HSE06 predicts that ScZn2NiB (P4/mmm) has a volume of 13.6 Å³/atom.